DFT results

Formula, Space group, Functional, Remark, E_form [eV/atom]
NaTlFe2S4, Cm, MS0, not the ground state; doubtful, -0.37